Simulation summary

Within r2SCAN, InGaZnO4 (R3m) with I on 2.78% of the O sites (1.4×10²¹ cm⁻³) (crystal with Ga and Zn in separate layers, periodic array of neutral dopants, site beside 1 Ga and 3 Zn, at the undoped r2SCAN lattice, no spin-orbit coupling) (remark: not checked against measurements; the valence band edge is ill-defined) is found to have an I p level center in the VB relative to the VBM of -0.07 eV, a bottom of the I p level in the valence band (above the valence band edge) of -0.18 eV, an E_top of the I p valence-band level, E − E_VBM of 0.04 eV, an occupation of the I p-like state in the valence band of 100 % and a share on I of the I p level in the valence band of 28 %.